Calculated properties

Task: estimate the r2SCAN+rVV10 result for (2,4-dimethylpentadienyl)(ethylcyclopentadienyl)ruthenium adsorbed on a full inhibitor layer of acetic acid (bound by AcOH → C2H3O2* + ½ H2; 5.6 per nm²) on bare TiN(100) surface (1.78 nm² cell) (remark: its electronic state is in doubt).
Answer: minimum Ru(molecule)–H(inhibitor) distance 2.88 angstrom, height of the precursor Ru atom above the topmost heavy atom of the undisturbed layer 2.7 angstrom and net Bader charge of the adsorbed molecule 0.02 e

Q: What does r2SCAN+rVV10 give for (2,4-dimethylpentadienyl)(ethylcyclopentadienyl)ruthenium adsorbed on a full inhibitor layer of acetic acid (bound by AcOH + NH2* → C2H3O2* + NH3; 4.3 per nm²) on amorphous Si3N4 with 4.3 NH2 and 4.3 NH per nm² (1.16 nm² cell) (remark: one patch of a glass that a learned potential made; the slab has a lower form)?
A: The minimum Ru(molecule)–H(inhibitor) distance is 2.97 angstrom, the height of the precursor Ru atom above the topmost heavy atom of the undisturbed layer is 1.5 angstrom and the net Bader charge of the adsorbed molecule is 0.03 e.

Task: estimate the r2SCAN+rVV10 result for bis(cyclopentadienyl)ruthenium adsorbed on a full inhibitor layer of acetic acid (bound by AcOH → C2H3O2* + ½ H2; 6.7 per nm²), less one molecule per cell, on clean Cu(111) surface (1.48 nm² cell).
Answer: minimum Ru(molecule)–H(inhibitor) distance 3.10 angstrom, height of the precursor Ru atom above the topmost heavy atom of the undisturbed layer 2.6 angstrom and net Bader charge of the adsorbed molecule 0.02 e